Q: What does RPBE//r2SCAN+rVV10 give for the etch step *IrF3 + *F → IrF4(g) (the Ir is an adatom, and takes F from the terrace) on Ir(111) with 8.8 F per nm² on its terrace (1.02 nm² cell) (remark: not checked against measurements; the open-shell product is less sure)?
A: The max_(i<j) (E$_j$ − E$_i$) along the reaction path, including desorption is 1.15 eV.

Q: What does r2SCAN+rVV10//rev-vdW-DF2 give for the dissociation of adsorbed CH$_2$CHO into adsorbed CH$_2$CO and H on Mo(110) (remark: the same calculation in rev-vdW-DF2 missed its lab check)?
A: The activation energy from the adsorbed reactant is 0.58 eV.

Task: estimate the transition-state theory on ωB97M-V//r2SCAN+rVV10 result for the reaction O-H* + (O)2AlEt* → (O)3Al* + C2H6 (later ligand exchange; following O-H* + AlEt3 → O-AlEt2* + C2H6 and then O-H* + O-AlEt2* → (O)2AlEt* + C2H6; the grafted Al is bonded to one Al, two O and one OH of the surface) on hydroxylated alpha-Al$_2$O$_3$ (0001) surface with 15.3 bridging OH groups per square nanometre (1.37 nm² cell) (remark: r2SCAN+rVV10 missed its lab check on barriers).
Answer: log₁₀ of the first-order rate constant for barrier crossing at 100 °C, in s⁻¹ -15.0, log₁₀ of the first-order rate constant for barrier crossing at 200 °C, in s⁻¹ -9.3, log₁₀ of the first-order rate constant for barrier crossing at 300 °C, in s⁻¹ -5.6 and log₁₀ of the first-order rate constant for barrier crossing at 400 °C, in s⁻¹ -3.0

Task: estimate the CCSD(T)//ωB97X-D3(BJ) result for the exchange reaction ZrCl$_4$(g) + Si$_2$H$_6$(g) → ZrHCl$_3$(g) + SiH$_3$SiH$_2$Cl(g) (remark: not checked against measurements; the saddle lies below the separated products; its basis overbinds saddles with such heavy atoms, so the barrier is probably too low).
Answer: enthalpy barrier at 298 K with respect to the free reactants on the singlet potential energy surface 111.9 kJ/mol

Task: estimate the harmonic transition-state theory on optB88-vdW//rev-vdW-DF2 result for the reaction CNH2* → CNH* + H* on Al/Co-terminated CoAl(110) (remark: the same calculation in rev-vdW-DF2 missed its lab check on barriers).
Answer: log10 k$_f$(200 °C) in s⁻¹ -0.8, log10 k$_f$(300 °C) in s⁻¹ 1.7, log10 k$_f$(400 °C) in s⁻¹ 3.4 and log10 of the reverse rate constant in s⁻¹ at 300 °C, per site at unit coverages 0.2

Q: What does optB88-vdW//r2SCAN+rVV10 give for the reaction Mo(CO)5* + H2 → MoH(CO)5* + H* (with that H on an atom that held the fragment) on TiN(111), with a full layer of O in the places of the next N, and H on one O in three, carrying the product of Mo(CO)6 → Mo(CO)5* + CO (0.93 nm² cell) (remark: not checked against measurements; the precursor's own reaction is doubtful; the saddle may be that of another motion)?
A: The surface reaction barrier starting from the adsorbed state is 0.85 eV and the E$_{TS}$ relative to the separated reactants is 0.71 eV.

Task: estimate the DFT-LDA result for tetragonal (P42/nmc) ZrO2 (clamped to the polar phase's (001) plane at +2% biaxial strain, in its own lowest orientation) (remark: the same calculation in r2SCAN+rVV10 missed its lab check; the tetragonal cell is distorted, and is tetragonal only on average).
Answer: energy referenced to the polar Pca21 film -19.2 meV per formula unit

Task: estimate the transition-state theory on CCSD(T)//PBE0-D3(BJ) result for the gas-phase reaction Bi(NMe2)3 → BiH(NMe2)2 + MeN=CH2 (remark: not checked against measurements).
Answer: base-10 logarithm of the high-pressure limiting rate constant (in s⁻¹) at 200 °C -9.2, base-10 logarithm of the high-pressure limiting rate constant (in s⁻¹) at 300 °C -5.2 and base-10 logarithm of the high-pressure limiting rate constant (in s⁻¹) at 400 °C -2.4

Task: estimate the HSE06-D3//r2SCAN+rVV10 result for AlMe2Cl adsorbed on bare Ge(111), with adatoms and rest atoms (2×2) (coverage 0.60 per nm², intact) (remark: the same calculation in r2SCAN+rVV10 missed its lab check; counts from the monomer, though the vapour can be largely dimers).
Answer: E$_{ad}$ (negative values indicate attraction to the surface) -1.30 eV

Q: What does HSE06 on r2SCAN+rVV10 geometries give for HfO$_2$:(In,Ta) in the polar Pca2₁ phase, on 3.12% and 3.12% of cation sites respectively (stress-free, one quasi-random Hf30InTaO64 cell, lowest unconstrained path found for polarization reversal in 32 formula units) (remark: not checked against measurements)?
A: The polarisation switching barrier is 69.1 meV per formula unit.

Q: What does r²SCAN give for a pair made of a Si-for-Ga substitution and an O vacancy (Si$_{Ga}$–V$_{O}$) in InGaZnO$_4$ (P2/m) (with its cations ordered, in its lowest form at each charge) (remark: the pair may not be bound; not checked against measurements)?
A: The relaxation volume in charge state +3 with the Fermi level at the valence band maximum is 8.7 Å3, the relaxation volume for q = +3, E$_F$ at the CBM is 18.2 Å3, the gradient of formation energy against tensile biaxial strain, (001) plane, charge +3, p-type limit (E$_F$ at VBM) is 208 meV/% and the first derivative of the defect formation energy with respect to tensile strain, [100] uniaxial stress, q = +3, Fermi level pinned at the top of the valence band is 10 meV/%.

Q: What does PBEsol on HSE06 geometries give for a pair made of an In substitutional and an interstitial O atom (In$_{Si}$–O$_{i}$) in Si-I (charge 0, spin 1/2, about Cs symmetry, nucleus: Si with 4 Si at 2.35 to 2.37 Å, 3.73 Å from the atom with the most spin, mean of 2 alike) (remark: the isotropic part lacks core polarization)?
A: The isotropic part of the ²⁹Si hyperfine tensor is -15.0 MHz and the A$_{dip}$(²⁹Si) (A∥ = A$_{iso}$ + 2A_dip) is -4.11 MHz.

Task: estimate the r2SCAN+rVV10 on rescaled rev-vdW-DF2 geometries result for C in place of one Si atom 5.1 Å below the Si-terminated PtSi(011) surface (axes b < a < c, C relaxes off the site) (remark: the same calculation in rev-vdW-DF2 missed its lab check on pure metals).
Answer: ΔE for host + CH$_4$(g) → host with C in place of one Si + 2 H$_2$(g) + Si(s) 5.17 eV

Q: What does GGA-PBEsol give for Zn hopping between interstitial positions in C (Fd-3m) (path: the lowest for long-range travel, charge +2)?
A: The migration energy barrier is 0.62 eV.

Q: What does r2SCAN+rVV10 give for layered hexagonal (held flat) AlN with Zn on 33.3% of the cation sites and Ta on 16.7% of the cation sites (stress-free, one quasi-random Al24Zn16Ta8N48 cell)?
A: The cell volume per cation is 21.74 Å3 and the ratio of lattice constants c/a is 1.300.

Q: What does r2SCAN+rVV10 give for the reaction Hf(NMe2)4 → Hf(NMe2)3* + NMe2* (Hf(NMe2)4 = tetrakis(dimethylamido)hafnium) at a full inhibitor layer of benzaldehyde (bound by benzaldehyde → C7H5O* + ½ H2; 2.0 per nm²) on bare (110) face of tungsten (1.48 nm² cell) (remark: not checked against measurements; from a constrained structure, not a true saddle; the inhibitors move aside, over an unknown barrier)?
A: The E$_{TS}$ relative to the separated reactants is -0.05 eV, the surface reaction barrier starting from the adsorbed state is 0.90 eV and the E$_{TS}$(inhibited) − E$_{TS}$(uninhibited), each at its best site is 3.53 eV.

Q: What does r2SCAN with spin–orbit coupling + Boltzmann transport with a constant mean free path give for AuIn$_2$ (Fm-3m) (r2SCAN structure) (remark: the same calculation in r2SCAN missed its lab check)?
A: The ordinary low-field Hall coefficient R$_H$ at 295 K (negative for electrons) is 0.794 ×10⁻¹⁰ m³/C.

Q: What does r²SCAN give for layer-ordered wurtzite AlN with In on 8.33% of cation sites, filling one basal plane after the next adjacent one (stress-free, Al44In4N48 cell) (remark: the same calculation in r2SCAN+rVV10 missed its lab check)?
A: The ε$_∞$,⊥ is 4.37 and the ε∞ (E ∥ c) is 4.57.

Q: What does B3LYP-D4/C-PCM with 12 explicit outer waters give for the aqueous [Si(C$_4$H$_3$O$_5$)(OH)$_3$]²⁻ ion (trigonal bipyramidal, singlet, ligand bound by 1 alcohol O and 1 carboxyl O; ligand, in any protonation state: L-malate)?
A: The mean bond length from Si to the ligand's alcohol O is 1.685 Å, the ⟨r(Si–O_carboxyl)⟩ is 1.905 Å, the mean Si–OH bond distance is 1.689 Å, the total number of HBs donated to the outer solvating waters is 3 and the number of H-bonds accepted from outer-shell waters is 9.

Q: What does r2SCAN+rVV10//rev-vdW-DF2 give for the reaction MoF* → Mo* + F* on Si-terminated tetragonal MoSi2(112) precovered with 12.1 F per nm² (1.24 nm² cell) (remark: the same calculation in rev-vdW-DF2 missed its lab check on clean surfaces' barriers; the barrier may be too high, as the path starts above the reactants' lowest state; the surface itself rearranges; the layer rearranges into a higher form than its reference, and a lower one may exist; may include a further rebuilding of the surface)?
A: The E$_{TS}$(covered) − E$_{TS}$(clean), both relative to the gas phase is 2.44 eV.

Q: What does transition-state theory on ωB97M-V//PBE0-D3(BJ) give for the gas-phase reaction SiH3(NiPr2) + H2O → SiH2(NiPr2)(OH) + H2 (remark: not checked against measurements; the barrier from the reactants' complex may be much higher)?
A: The log10 of the pseudo-first-order rate coefficient (s⁻¹) at 200 °C under 100 Pa of the co-reactant is -13.1, the log10 of the pseudo-first-order rate coefficient (s⁻¹) at 300 °C under 100 Pa of the co-reactant is -10.6 and the log10 of the pseudo-first-order rate coefficient (s⁻¹) at 400 °C under 100 Pa of the co-reactant is -8.7.

Task: estimate the r²SCAN result for an interstitial Ir atom (Ir$_{i}$) in 4H-SiC (P6$_3$mc) (net spin 1 μB at charge +2 and 0 μB at charge +1, in a metastable form at charge +1) (remark: one charge is never the lowest (negative U); a lower electronic state was found; such energies were too low in their lab check).
Answer: vertical PL energy, conduction band electron captured by the defect at q = +2 0.77 eV, vertical defect-to-conduction-band transition energy, initial charge +1 2.06 eV, vertical transition energy for radiative hole capture, initial charge state +1 0.55 eV and vertical photoionization energy for hole emission from charge state +2 1.84 eV

Q: What does r²SCAN give for Ag self-diffusion along the Σ11 (113)[1-10] symmetric tilt grain boundary in fcc Ag (remark: this method missed its lab check; may depend on the cell's width)?
A: The Ag self-interstitial migration energy along [33-2] is 0.45 eV.

Task: estimate the harmonic transition-state theory on optB88-vdW//rev-vdW-DF2 result for the surface reaction CH$_3$CCH* → CH$_3$CC* + H* on the Si-terminated MnP-type RhSi(011) surface (axes b < a < c) (remark: the same calculation in rev-vdW-DF2 missed its lab check on barriers).
Answer: log10 k$_f$(200 °C) in s⁻¹ 0.8, log10 k$_f$(300 °C) in s⁻¹ 3.0, log10 k$_f$(400 °C) in s⁻¹ 4.5, log10 of the reverse rate constant in s⁻¹ at 300 °C, per site at unit coverages 7.5 and common logarithm of the reaction probability per molecule striking the surface from the gas at 300 °C 0.0